Calculated properties

Formula; Case; Theory; Remark; Result
nitrided SiO2 on the polar faces of 4H-SiC; "O vacancy (charge +1; spin moment 1 μB; 2.0 Å into the amorphous SiO2 from the interface at the Si face (0001) of 4H-SiC; nearest its centre are O at 1.6 Å, Si at 1.9 Å and C at 2.2 Å) in a stack"; PBEsol on HSE06 geometries; "atoms' shifts narrowly missed their lab check; one small model of the interface; atoms move off their sites; the carrier is trapped on other atoms nearby"; "initial-state Si 2p binding energy shift due to the defect, for a single atom 2.9 Å from the defect centre 0.45 eV; initial-state O 1s binding energy shift due to the defect, for a single atom 3.0 Å from the defect centre 0.83 eV; initial-state Si 2p binding energy shift due to the defect, for a single atom 3.0 Å from the defect centre 0.89 eV; initial-state N 1s binding energy shift due to the defect, for a single atom 3.2 Å from the defect centre -0.26 eV; initial-state O 1s binding energy shift due to the defect, for a single atom 3.3 Å from the defect centre 0.29 eV; initial-state O 1s binding energy shift due to the defect, for a single atom 3.4 Å from the defect centre 1.03 eV"
Si4O5N2 on Si(001); "Si dangling bond (backed by three Si, a model of the Pb1 centre) with added F (charge 0; 0.4 Å into the Si from the interface; nearest its centre are F at 0.8 Å, Si at 0.8 Å and Si at 2.6 Å) in a stack"; PBEsol on HSE06 geometries; "atoms' shifts narrowly missed their lab check; one small model of the interface"; "initial-state Si 2p binding energy shift due to the defect, for a single atom 0.8 Å from the defect centre 0.86 eV; initial-state Si 2p binding energy shift due to the defect, for a single atom 2.6 Å from the defect centre 0.02 eV; initial-state Si 2p binding energy shift due to the defect, for a single atom 2.7 Å from the defect centre -0.06 eV; initial-state O 1s binding energy shift due to the defect, for a single atom 2.8 Å from the defect centre -0.07 eV; initial-state Si 2p binding energy shift due to the defect, for a single atom 2.8 Å from the defect centre 0.01 eV; initial-state O 1s binding energy shift due to the defect, for a single atom 3.1 Å from the defect centre 0.05 eV"
(001) silicon with a nitrided SiO2 dielectric; "Si dangling bond (backed by three Si) with added OH (charge 0; 0.1 Å into the Si from the interface; nearest its centre are O at 0.4 Å, H at 1.1 Å and Si at 1.3 Å) in a stack"; PBEsol on HSE06 geometries; "atoms' shifts narrowly missed their lab check; one small model of the interface"; "initial-state Si 2p binding energy shift due to the defect, for a single atom 1.3 Å from the defect centre 0.47 eV; initial-state O 1s binding energy shift due to the defect, for a single atom 2.8 Å from the defect centre 0.41 eV; defect-induced Si 2p BE shift without final-state effects (one atom 3.1 Å from the defect center, lower signed value of the 2 site types there) -0.13 eV; initial-state contribution to the defect-induced Si 2p binding-energy shift ΔE_B of an individual atom 3.1 Å from the defect center (algebraically higher of 2 distinct shifts at that distance) -0.04 eV; initial-state O 1s binding energy shift due to the defect, for a single atom 3.1 Å from the defect centre 0.12 eV; initial-state Si 2p binding energy shift due to the defect, for a single atom 3.2 Å from the defect centre -0.09 eV"
Si(110)/SiO2/HfO2 stack; "O vacancy (charge 0; 1.5 Å into the amorphous HfO2 from the SiO2/HfO2 interface nearest the channel's upper face; nearest its centre are Hf at 1.9 Å, Hf at 2.0 Å and Hf at 2.0 Å) in a stack"; PBEsol on HSE06 geometries; "atoms' shifts narrowly missed their lab check; one small model of the interface"; "initial-state Si 2p binding energy shift due to the defect, for a single atom 3.4 Å from the defect centre 0.13 eV; initial-state O 1s binding energy shift due to the defect, for a single atom 3.6 Å from the defect centre -0.14 eV; initial-state Hf 4f binding energy shift due to the defect, for a single atom 3.8 Å from the defect centre 0.00 eV; initial-state Si 2p binding energy shift due to the defect, for a single atom 3.8 Å from the defect centre 0.13 eV; initial-state O 1s binding energy shift due to the defect, for a single atom 3.9 Å from the defect centre -0.09 eV"
Si3N4 film on the Si(001) substrate; "interstitial H (charge -1; 0.8 Å into the Si from the interface; nearest its centre are H at 0.0 Å, Si at 1.5 Å and N at 2.5 Å) in a stack"; PBEsol on HSE06 geometries; "atoms' shifts narrowly missed their lab check; one small model of the interface"; "initial-state Si 2p binding energy shift due to the defect, for a single atom 2.9 Å from the defect centre -0.31 eV; initial-state Si 2p binding energy shift due to the defect, for a single atom 3.0 Å from the defect centre -0.36 eV; defect-induced Si 2p BE shift without final-state effects (one atom 3.1 Å from the defect center, lower signed value of the 2 site types there) -0.91 eV; initial-state contribution to the defect-induced Si 2p binding-energy shift ΔE_B of an individual atom 3.1 Å from the defect center (algebraically higher of 2 distinct shifts at that distance) -0.46 eV; initial-state Si 2p binding energy shift due to the defect, for a single atom 3.3 Å from the defect centre -0.26 eV; initial-state N 1s binding energy shift due to the defect, for a single atom 3.9 Å from the defect centre -0.49 eV"